monoclinic HfO2 (P21/c), interstitial Ni, charge -1, spin 1/2, about C1 symmetry, nucleus: O with 1 Ni at 1.94 Å and 3 Hf at 2.07 to 2.15 Å, 1.94 Å from the atom with the most spin / hybrid DFT (HSE06) (remark: this charge is never the stable one) / ¹⁷O Fermi contact term -30.6 MHz / axial component of the ¹⁷O hyperfine tensor, (A∥ − A_iso)/2 -10.8 MHz / oxygen-17 quadrupole coupling constant (QCC) -1.64 MHz / EFG asymmetry parameter η 0.42 / Voronoi atomic spin population ρ 0.055 electrons / s-orbital spin population in the atom's PAW sphere 0.004 electrons
alpha-quartz SiO2 (P3221), Cu on Si's site, charge -1, spin 1, about C2 symmetry, nucleus: O with 1 Si at 1.58 Å and 1 Cu at 1.81 Å, 1.81 Å from the atom with the most spin, mean of 2 alike / hybrid DFT (HSE06) / ¹⁷O Fermi contact term -16.6 MHz / axial component of the ¹⁷O hyperfine tensor, (A∥ − A_iso)/2 -10.1 MHz / oxygen-17 quadrupole coupling constant (QCC) -3.82 MHz / EFG asymmetry parameter η 0.84 / Voronoi atomic spin population ρ 0.154 electrons / s-orbital spin population in the atom's PAW sphere 0.005 electrons
monoclinic HfZrO4 (Pc, No. 7), substitutional lanthanum impurity at the hafnium site, polar orthorhombic phase, Hf and Zr in alternate (001) planes, charge +2, spin 3/2, about C1 symmetry, nucleus: O with 2 Zr at 2.09 to 2.12 Å, 1 O at 2.25 Å and 1 La at 2.43 Å, 4.38 Å from the atom with the most spin / DD-PBE0 on HSE06 geometries (remark: a lower, rearranged state exists; the defect's images may have set the spin's place) / ¹⁷O Fermi contact term -18.2 MHz / axial component of the ¹⁷O hyperfine tensor, (A∥ − A_iso)/2 -22.8 MHz / oxygen-17 quadrupole coupling constant (QCC) -7.03 MHz / Voronoi atomic spin population ρ 0.433 electrons
anatase (TiO2), missing titanium atom, charge -1, spin 1/2, about Cs symmetry, nucleus: O with 1 O at 1.31 Å and 2 Ti at 2.01 to 2.23 Å, 1.31 Å from the atom with the most spin / DD-PBE0 on HSE06 geometries (remark: this charge is never the stable one; the state is in doubt) / ¹⁷O Fermi contact term -32.8 MHz / axial component of the ¹⁷O hyperfine tensor, (A∥ − A_iso)/2 -75.3 MHz / oxygen-17 quadrupole coupling constant (QCC) -12.7 MHz / Voronoi atomic spin population ρ 0.423 electrons
sapphire (Al2O3), defect pair of a substitutional germanium impurity at the aluminum site and a missing aluminum atom, charge +1, spin 3/2, about C3 symmetry, nucleus: O with 4 Al at 1.86 to 2.04 Å, 2.28 Å from the atom with the most spin, mean of 3 alike / r²SCAN on HSE06 geometries (remark: a state with opposed spins is lower; the ground state is unsure; in a test radical the isotropic part was over 25% off the all-electron value) / ¹⁷O Fermi contact term -13.2 MHz / axial component of the ¹⁷O hyperfine tensor, (A∥ − A_iso)/2 -9.10 MHz
baddeleyite (ZrO2), native oxygen interstitial, charge +1, spin 1/2, about C1 symmetry, nucleus: O with 1 O at 1.36 Å and 3 Zr at 2.19 to 2.79 Å, part of the defect and with the most spin / PBEsol on HSE06 geometries (remark: this charge is never the stable one) / ¹⁷O Fermi contact term -20.6 MHz / axial component of the ¹⁷O hyperfine tensor, (A∥ − A_iso)/2 -82.8 MHz / Voronoi atomic spin population ρ 0.456 electrons
wurtzite ZnO (P6_3mc, No. 186), substitutional ruthenium impurity at the zinc site, charge +3, spin 1/2, about Cs symmetry, nucleus: O with 3 Zn at 1.96 to 1.99 Å and 1 Ru at 2.08 Å, 2.08 Å from the atom with the most spin / r²SCAN on HSE06 geometries (remark: in a test radical the isotropic part was over 25% off the all-electron value) / ¹⁷O Fermi contact term 1.42 MHz / axial component of the ¹⁷O hyperfine tensor, (A∥ − A_iso)/2 -1.60 MHz